Computed values

| Formula | System | Functional | Alloy formation energy referenced to the corresponding NbSSe and NbSTe sheets [meV per atom] |
|---|---|---|---|
| Nb2S2TeSe | nanosheet | PET-MAD-S 1.6 (machine-learned potential) | 3.865 |